{"compound": "MgZn₇Se₈", "space_group": "F-43m, No. 216", "system": "Au replacing Zn, ordered alloy, Wyckoff position 4b, coordinated by 4 Se at an average distance of 2.47 Å", "method": "HSE", "remark": "a charge may not be stable", "E_ZPL (electron capture, initial charge 0) [eV]": 1.62, "Franck–Condon shift for electron capture at charge 0 [eV]": 0.21, "mean phonon energy ħω for electron capture at q = 0 [meV]": 24, "lower limit on the Huang–Rhys factor for electron capture by a center of charge 0": 8.6, "configuration-coordinate crossing-point barrier for electron capture by the 0 charge state [eV]": 2.42, "peak photon energy emitted if electron capture by the 0 charge state is radiative [eV]": 1.42}